{"compound": "VPb2Cl6", "space_group": "C2/m", "method": "rMS-RPBEl", "net magnetic moment μ [Bohr magnetons per atom]": 0.33}